CsSc3HfS6 [P21/m] | DFT (r2SCAN) | bulk modulus 44 GPa